Calculated properties

BiLaOS₂, 2D sheet, -1.6% biaxial strain in its plane; HSE06@PBE; ionization potential: 5.41 eV
S₂Ti, 2D sheet, on the lattice of TiSe2; rSCAN; ionization potential: 6.52 eV
AlGa₂Sb₃Se₉, 2D sheet; DFT (PBE) (remark: doubtful); ionization potential: 5.58 eV
BiSb3Se3Te3, sheet; HSE06@PBE (remark: doubtful); ionization potential: 5.72 eV
Cl₄PbSn, 2D sheet; DFT (PBE); ionization potential: 6.83 eV
AlFeP₂S₆, 2D sheet; DFT (PBEsol); ionization potential: 4.44 eV
SeSn, 2D sheet, -1% biaxial strain in its plane; DFT (PBEsol) (remark: doubtful: the k-points may have missed a band edge, or a crossing of bands); ionization potential: 4.08 eV
HfS₂, 2D sheet, +1.5% biaxial strain in its plane; DFT (PBE); ionization potential: 6.50 eV
ZrHf2S6, sheet; vdW-DF-cx; ionization potential: 6.41 eV
SeTeW, 2D sheet; DFT (r2SCAN) (remark: doubtful); ionization potential: 5.50 eV
MoSSe, sheet, +4.8% biaxial strain in its plane; DFT (PBEsol); ionization potential: 5.46 eV
STeW, 2D sheet; rSCAN (remark: doubtful); ionization potential: 5.45 eV